tetragonal TaB2 (110) surface in No. 141, 11.2 Å thick layer by PET-MAD-S 1.6 (machine-learned potential) -> surface energy σ 2.05 J m⁻²
monoclinic Rh5Cu (010) surface in No. 12, 5.6 Å thick layer by GGA-PBEsol -> surface energy σ 2.63 J m⁻²
Mg5Zn4 in I4/mmm, (100) surface, 13.1 Å film by BEEF-vdW (remark: doubtful: it includes the strain energy of another functional's geometry) -> surface energy σ 0.71 J m⁻²
tetragonal KRuO4 (100) surface in No. 88, 8.5 Å thick layer by GGA-PBEsol -> surface energy σ 0.23 J m⁻²
monoclinic Rh6CoPt2 (100) surface in No. 12, 21.6 Å thick layer by r²SCAN -> surface energy σ 2.61 J m⁻²
orthorhombic BaS3 (100) surface in No. 41, 13.7 Å thick layer by HISS (remark: doubtful: it includes the strain energy of another functional's geometry) -> surface energy σ 0.27 J m⁻²
rock-salt GaTe (001) surface, 8.7 Å thick layer by r²SCAN -> surface energy σ 0.26 J m⁻²
orthorhombic Gd2Te3 (100) surface in No. 62, 11.9 Å thick layer by HSE (remark: doubtful: it includes the strain energy of another functional's geometry) -> surface energy σ 0.28 J m⁻²
tetragonal Sc3Cu2 (110) surface in No. 123, 9.1 Å thick layer by r²SCAN -> surface energy σ 1.30 J m⁻²
In3GaPSb3 in R3m, (11-20) surface, 4.4 Å film by HSE (remark: doubtful: it includes the strain energy of another functional's geometry) -> surface energy σ 0.35 J m⁻²
monoclinic TiNb2C2 (110) surface in No. 15, 4.4 Å thick layer by GGA-PBEsol -> surface energy σ 3.22 J m⁻²
Ti4Fe2As3 in Amm2, (010) surface, 11.1 Å film by r²SCAN (remark: doubtful) -> surface energy σ 1.71 J m⁻²
orthorhombic Co3PdNi (001) surface in No. 63, 8.1 Å thick layer by r²SCAN -> surface energy σ 1.93 J m⁻²
tetragonal Sc4HfNi5 (101) surface in No. 123, 9.2 Å thick layer by GGA-PBEsol -> surface energy σ 2.04 J m⁻²
Zr2S in P-3m1, (11-20) surface, 7.0 Å film by HISS (remark: doubtful: it includes the strain energy of another functional's geometry) -> surface energy σ 1.88 J m⁻²
trigonal CuZnOS (11-20) surface in No. 156, 10.0 Å thick layer by PBEsol+U (remark: doubtful: it includes the strain energy of another functional's geometry) -> surface energy σ 0.61 J m⁻²
monoclinic HfO2 (110) surface, 7.2 Å thick layer by GGA-PBEsol -> surface energy σ 1.43 J m⁻²
orthorhombic Ca2CuO3 (100) surface in No. 71, 4.8 Å thick layer by GGA-PBEsol -> surface energy σ 1.72 J m⁻²
trigonal BaAl2Ti2O8 (10-11) surface in No. 147, 8.2 Å thick layer by GGA-PBEsol -> surface energy σ 0.78 J m⁻²
Sc4Ru3Fe in I4/mmm, (100) surface, 4.5 Å film by r²SCAN -> surface energy σ 1.78 J m⁻²
monoclinic IrBiO4 (001) surface in No. 14, 11.0 Å thick layer by r²SCAN -> surface energy σ 0.82 J m⁻²
fcc Ag (311) surface, 9.8 Å thick layer by DFT-LDA (remark: doubtful: it includes the strain energy of another functional's geometry) -> surface energy σ 1.33 J m⁻²; vs expt.: Ag (Fm-3m): mean surface energy = 1.14 J/m²
orthorhombic Mg4La2PtPd (010) surface in No. 38, 6.4 Å thick layer by GGA-PBEsol -> surface energy σ 1.05 J m⁻²
Sr2Bi2O2Te3 in C2/m, (010) surface, 6.4 Å film by r2SCAN+D4 -> surface energy σ 0.76 J m⁻²
Mg2LaPd in Cmcm, (110) surface, 11.9 Å film by HSE (remark: doubtful: it includes the strain energy of another functional's geometry) -> surface energy σ 1.03 J m⁻²
monoclinic Ni4Au2Si7 (001) surface in No. 12, 22.4 Å thick layer by GGA-PBEsol -> surface energy σ 2.04 J m⁻²
tetragonal Rb4KF5 (100) surface in No. 139, 5.9 Å thick layer by r²SCAN -> surface energy σ 0.41 J m⁻²
CaMg2S3 in P-3m1, (10-10) surface, 9.8 Å film by PET-MAD-S 1.6 (machine-learned potential) -> surface energy σ 1.41 J m⁻²
tetragonal Li2BaAs2 (100) surface in No. 139, 9.0 Å thick layer by HSE -> surface energy σ 0.82 J m⁻²
cubic Sr2NF (001) surface in No. 227, 10.6 Å thick layer by HSE -> surface energy σ 0.49 J m⁻²
Nb8Ir in I4/mmm, (100) surface, 19.4 Å film by vdW-DF2 (remark: doubtful: it includes the strain energy of another functional's geometry) -> surface energy σ 2.49 J m⁻²
tetragonal BaPdAlSi2 (100) surface in No. 119, 6.4 Å thick layer by r²SCAN -> surface energy σ 0.95 J m⁻²